Calculated properties

At the r2SCAN level, Li2SiS3 (Cmc21) shows an ion-clamped dielectric constant (r²SCAN) of 4.09.